Calculated properties

[r²SCAN+rVV10] GaLiSe2 (P3m1): mass density = 4.30 g/cm^3, energy relative to competing phases = 143 meV/atom, cohesive energy of the solid = 3.41 eV/atom; vs measured: GaLiSe2 (Pna21): density 4.24 g/cm³ (single crystal, calculated from X-ray cell)
[r²SCAN+U] V2NbO6 (Pc): mass density = 5.02 g/cm^3
[r²SCAN] Ga2CoSc3 (P4/mmm): mass density = 5.21 g/cm^3, energy relative to competing phases = 8 meV/atom, cohesive energy of the solid = 4.32 eV/atom, DOS at the Fermi level = 0.37 per eV per atom
[r²SCAN] ScLaSe2S (Pnma): mass density = 5.00 g/cm^3, cohesive energy of the solid = 5.46 eV/atom
[r²SCAN] GaNi5As (P4/mmm): mass density = 8.73 g/cm^3, energy relative to competing phases = -18 meV/atom, cohesive energy of the solid = 4.42 eV/atom, DOS at the Fermi level = 0.15 per eV per atom
[r²SCAN] Be4SrO5 (P2_1/c): mass density = 3.49 g/cm^3, cohesive energy of the solid = 6.04 eV/atom
[r²SCAN] SnHPO3 (Cmce): mass density = 3.41 g/cm^3, energy relative to competing phases = 20 meV/atom, cohesive energy of the solid = 4.53 eV/atom
[GGA-PBEsol] Sc3GeS2 (P6_322): mass density = 4.08 g/cm^3, energy relative to competing phases = 51 meV/atom, DOS at the Fermi level = 0.42 per eV per atom
[r²SCAN] Ga4ZnBeIr6 (P4mm): mass density = 15.71 g/cm^3, energy relative to competing phases = 16 meV/atom, cohesive energy of the solid = 5.41 eV/atom, DOS at the Fermi level = 0.16 per eV per atom
[r²SCAN] ordered Zn2Ga0.5Al0.5AsSe2 (Pm): mass density = 5.01 g/cm^3, energy relative to competing phases = 10 meV/atom, cohesive energy of the solid = 3.08 eV/atom
[r²SCAN] VGd16Si7O40 (P1): mass density = 6.76 g/cm^3, energy relative to competing phases = 9 meV/atom, cohesive energy of the solid = 6.90 eV/atom
[r²SCAN] SmOBr (P4/nmm): mass density = 6.26 g/cm^3, energy relative to competing phases = -128 meV/atom; vs measured: density 6.616 g/cm³